Simulation summary

| formula | space group | case | functional | remark | result |
|---|---|---|---|---|---|
| F4La2Se2Sr | I4/mmm, No. 139 | - | OFR2 | - | hole effective mass (harmonic mean over directions) 0.570 m_0 |
| Au4CaSb2 | R-3m, No. 166 | - | PBEsol | - | cell volume per atom 21.5 Å^3/atom |
| ordered Ge0.75Si0.25 | P21/m, No. 11 | - | LDA | doubtful: the gap is so narrow that the bands may be crossed or inverted | calculated Eg 0.08 eV |
| PoSe3 | Im-3m | +0.75% biaxial strain in the (001) plane | HSE06 | - | electronic DOS in a window of about ±0.2 eV centered on the Fermi energy 0.562 states/eV per atom; average electron speed at the Fermi level 12.67 10⁵ m/s |
| Ti3Co2Cu | P4/mmm | - | r²SCAN | - | cell volume per atom 13.3 Å^3/atom |
| Be2CuScTe4 | I-42m, No. 121 | - | LDA | - | cell volume per atom 24.8 Å^3/atom |
| Cs2Rb2KCuBi2 | R-3m | - | r²SCAN | - | cell volume per atom 43.1 Å^3/atom |
| AlO6RuSr2 | Fm-3m, No. 225 | - | BLYP | not the ground state; doubtful: it includes the strain energy of another functional's geometry | formation enthalpy -2.60 eV/atom |